HSE gives a Ta<sub>2</sub>NiGe(1 0 0) slab (P2<sub>1</sub>/m) (9.6 Å film) (remark: doubtful: it includes the strain energy of another functional's geometry) a surface energy of 2.62 J/m2.
r2SCAN+SOC predicts that an ordered In<sub>0.2</sub>Al<sub>0.8</sub>As<sub>0.4</sub>Sb<sub>0.6</sub>(0 1 0) slab (Cm) (6.4 Å film) (remark: doubtful: it includes the strain energy of another functional's geometry) has a surface energy of 0.65 J/m2.